Computed values

Within PET-MAD-S 1.6 (machine-learned potential), ZrTa4W3C8 [R3m] is found to have a bulk modulus B of 276 GPa.